crystal & case & method & remark & result \\
\hline
SiH3SiH2 adsorbed on Ru/Si-terminated CsCl-type RuSi(110) precovered with 14.4 F per nm² & 0.97 nm² cell & rev-vdW-DF2 & this method missed its lab check on clean surfaces; the surface itself rearranges; the layer rearranges into a lower form than its reference; an adsorbed state may be short-lived; the search may have missed a lower arrangement of the layer; may include a further rebuilding of the surface; the layer is metastable & E$_f$ (vs. SiH$_4$(g), H$_2$(g)) 0.14 eV \\
NH$_2$ adsorbed on Ir(111) with an O precoverage of 9.7 nm⁻² & surface cell area 1.03 nm² & rev-vdW-DF2 & this method missed its lab check on clean surfaces; the layer rearranges into a higher form than its reference, and a lower one may exist; the search may have missed a lower arrangement of the layer & E$_f$ (vs. NH$_3$(g), H$_2$(g)) 0.34 eV; ΔE$_{ads}$ relative to the clean surface (positive = weaker adsorption) 0.84 eV \\